## Li2NiAl2O5 (No. 8)
r²SCAN results
E_f: -2.58 eV per atom